Compound, Space group, Method, "Smallest vertical gap relative to the band gap Eg, both from DD-r2SCANH [eV]"
Sr3Sc2O5Cl2, I4/mmm, DD-r²SCANH with spin-orbit coupling, 0.27